At the DD-PBE0 on HSE06 geometries level, Fe substituting for Sn (Fe_{Sn}) in rutile tin dioxide (P4₂/mnm, no. 136) (charge +1, spin 3/2, about D2h symmetry, nucleus: Sn with 6 O at 2.05 to 2.12 Å, 3.69 Å from the atom with the most spin, mean of 4 alike) (remark: the ground state is unsure; the isotropic part lacks core polarization) shows an isotropic ¹¹⁹Sn hyperfine coupling constant A_iso of -23.3 MHz and an anisotropic part (A∥ − a)/2 of the ¹¹⁹Sn hyperfine interaction of -0.72 MHz.